Computed values

Crystal	Space group	Case	Theory	Remark	Result
Be3CdHg3S7	R3m	ε_[0001] = -1%, uniaxial	r²SCAN	-	volume 20.5 Å³ per atom
Rb3TaCO8	Cm	-	DD-r2SCANH	-	computed smallest direct gap 8.461 eV
CoPdNi2Si4	Pm	+3% biaxial strain in the (001) plane	PET-MAD-S 1.6 (machine-learned potential)	-	volume 12.9 Å³ per atom
Ta2TiSi2C5	P3m1	30% unlike-species pairs, P3m1 ordering	OFR2	doubtful: it includes the strain energy of another functional's geometry	energy relative to the P3m1 order with 20% unlike pairs 18.32 meV/atom
SrZn2Te3	P-3m1	-	PET-OMat-S (machine-learned potential)	without LO-TO splitting	highest zone-center phonon 143 cm⁻¹
MnAg5	Cmmm	-	r2SCAN+rVV10	-	density of states within about 0.2 eV of the Fermi level 0.321 states/eV per atom; spin polarisation near the Fermi level -17.20 %; largest spin moment on one atom 4.467 μB
MnCo4Fe4	I4/mmm	-	HSE06	-	density of states within about 0.2 eV of the Fermi level 0.353 states/eV per atom; spin polarisation near the Fermi level -35.76 %; largest spin moment on one atom 3.931 μB
Pd6PTe2	I4mm	-	LDA	doubtful: it includes the strain energy of another functional's geometry	formation energy -0.24 eV per atom